Within r²SCAN+rVV10, a gain peak (mostly the symmetric C-H stretch of CH3 bonded to C) in the infrared difference spectrum (after less before, reacting groups only, field normal to the surface, 20 cm-1 line width) of the step O-H* + SiMe3(NEt2) → O-SiMe2(NEt2)* + CH4 on amorphous SiO2 with 4.1 OH per nm² (1.5 nm² cell) (remark: not checked against measurements; one small patch, and a learned potential made the glass; the product may have lower forms) is found to have an IR intensity gain per cell, expressed as a single line of equal peak height of 12 km/mol. Within r²SCAN+rVV10, a gain peak (mostly the antisymmetric C-H stretch of CH3 bonded to Si) in the infrared difference spectrum (after less before, reacting groups only, field normal to the surface, 20 cm-1 line width) of the step O-H* + O-SiMe2(NMe2)* → (O)2SiMe2* + HNMe2 (earlier: SiMe2(NMe2)2 binds at O-H and loses NMe2 as HNMe2) on a-InGaZnO4 (6.9 OH/nm²) (A_cell = 1.2 nm²) (remark: not checked against measurements; one small patch, and a learned potential made the glass; the product may have lower forms) is found to have an IR intensity gain per cell, expressed as a single line of equal peak height of 3.9 km/mol.